monoclinic Mg2Zn6SeSTe6 in Cm; PBEsol; formation energy: -0.61 eV per atom